Calculated properties

Task: estimate the LAK on r2SCAN geometries result for a Ga atom (bonded to 6 O; to 5 O without the defect; 2.63 Å from the defect) at interstitial H (charge -1; as a hydroxyl; nearest metals Zn at 2.5 Å, Ga at 2.6 Å, Ga at 2.6 Å, Zn at 2.7 Å and In at 3.0 Å) in non-crystalline InGaZnO₄ (remark: such values missed their lab check; a learned potential made the glass; it may ionize in a larger cell; metals trap two of the electrons, and in HSE06 such forms are almost never as stable as charge +1; includes a lasting rearrangement of the glass).
Answer: ⁷¹Ga C_Q 16.7 MHz

Task: estimate the LAK on r2SCAN geometries result for a Ga atom (bonded to 6 O; to 5 O without the defect; 4.00 Å from the defect) at an O vacancy holding two H (charge +2; as one H on metal and a hydroxyl; the missing O was bonded to 1 In and 2 Ga; nearest metals Ga at 1.8 Å, In at 2.1 Å, Ga at 2.2 Å, In at 3.3 Å and Ga at 3.6 Å) in amorphous indium gallium oxide with an atomic In:Ga ratio of 1:2 (remark: such values missed their lab check; a learned potential made the glass; the structure isn't a minimum in HSE06).
Answer: ⁷¹Ga C_Q -8.9 MHz